Simulation summary

compound, symmetry, case, functional, remark, average DOS within approximately ±0.2 eV of the Fermi level [states/eV per atom]
(110) ZrAu₂Ga surface, No. 225, film 7.0 angstroms in thickness, r2SCAN+rVV10+SOC, doubtful, 0.622